Computed values

We ran harmonic transition-state theory on r2SCAN+rVV10//rev-vdW-DF2 on the reaction Ni(Me-amd)2* → Ni(CH3NC(CH3)NCH2)(Me-amd)* + H* on Al/Ni-terminated NiAl(110) precovered with 5.5 C2H5 per nm² (1.64 nm² cell, Me-amd: N,N'-dimethylacetamidinate) (remark: the same calculation in rev-vdW-DF2 missed its lab check on clean surfaces' barriers; the layer rearranges into a lower form than its reference; the barrier may be far too high, as the path may not begin at the reactant's lowest pose; counts from the reactant's rearranged layer; the top may be too high, as its layer is in a higher form than the reactant's; the search may have missed a lower arrangement of the layer; getting through the layer probably has a higher barrier; may be too fast, as any rise to the separated fragments isn't counted) and found that its log10 of the forward rate constant in s⁻¹ at 200 °C is -6.5, its log10 of the forward rate constant in s⁻¹ at 300 °C is -3.9 and its log10 of the forward rate constant in s⁻¹ at 400 °C is -2.1.

We ran ωB97M-V//r2SCAN+rVV10 on the reaction Mg (adatom) + Ga (top layer) → Mg (top layer) + Ga (adatom) (an adatom's exchange into the top layer) on clean GaP(110) (1.25 nm² cell) (remark: not checked against measurements) and found that its activation energy of the reverse reaction is 1.16 eV.

When the C interstitial in magnesium oxide (MgO) (charge +4, no free-carrier scattering, 1e20 defects/cm³) is calculated with r2SCAN + T-matrix and Boltzmann transport (remark: this method missed its lab check on dopants that give free carriers; the defect's scattering is probably a little low), the mean phonon scattering rate at 2 THz due solely to defect-induced IFC changes is 11 ns⁻¹, the mean phonon scattering rate at 3 THz due solely to defect-induced IFC changes is 47 ns⁻¹, the mean phonon scattering rate at 4 THz due solely to defect-induced IFC changes is 140 ns⁻¹, the mean phonon scattering rate at 6 THz due solely to defect-induced IFC changes is 250 ns⁻¹, the mean phonon scattering rate at 8 THz due solely to defect-induced IFC changes is 310 ns⁻¹ and the mean phonon scattering rate at 12 THz due solely to defect-induced IFC changes is 360 ns⁻¹.

We ran finite-field PBEsol on those unreacted N-H bonds that were held in place (6 per cell) around the step O-H* + SiMe3(NMe2) → O-SiMe3* + HNMe2 on (10-10) surface of AlN with one OH group bonded to each outermost aluminum and one hydrogen atom to each outermost nitrogen (0.9 nm² cell) (remark: not checked against measurements; each bond is taken as a local mode) and found that its summed IR stretch intensity (before the step, E ⊥ surface) is 123 km/mol.

We ran DD-RSH-CAM on a Bi atom occupying a Ta lattice site in orthorhombic tantalum(V) nitride (on the 4c site with 6 N neighbours at a mean 2.08 Å) and found that its upper limit of the stable charge-state range is 4 e and its lowest charge state that is stable is -2 e.

We ran r2SCAN+rVV10 on single Re atom on freestanding monolayer 1H-MoTe2 with an O_Te substitutional defect in the upper face (where it lands from above, in a periodic sheet of 63 atoms) and found that its HOMO energy relative to the vacuum level on the atom's side is -4.48 eV and its E_LUMO − E_vac (atom side) is -4.23 eV.

When an In atom (bonded to 4 O; to 6 O without the defect; 2.84 Å from the defect) at an O vacancy holding one H (charge -1; as H on metal; the missing O was bonded to 2 In and 1 Ga; nearest metals Ga at 1.6 Å, In at 1.6 Å, In at 2.8 Å, Ga at 3.2 Å and Zn at 3.5 Å) in amorphous 2:1:2 indium-gallium-zinc oxide is calculated with LAK on r2SCAN geometries (remark: such values missed their lab check, which had only other elements; a learned potential made the glass; it may ionize in a larger cell; metals trap two of the electrons, and in HSE06 such forms are almost never as stable as charge +1), the C_Q(¹¹⁵In) is 306 MHz.

We ran r2SCAN on r2SCAN+rVV10 geometries on a surface O atom (bonded to 3 Zr, and to Zr of the adsorbate; 0.4 Å below the adsorbate-free surface's top heavy atom) beside intact adsorbed Zr(NEtMe)4 on bare, unpassivated (-111) surface of the monoclinic polymorph of ZrO2 (coverage 0.75 per nm²) and found that its ground-state QTAIM charge of O is -1.38 e and its Bader atomic charge q(O) in the core-hole final state, hole charge counted is -0.85 e.